First-principles data

Within GGA-PBEsol, α-GeTe (+2% biaxial strain in the (0001) plane) is found to have a perpendicular strain ε⊥ along the (0001) normal of -1.810 %.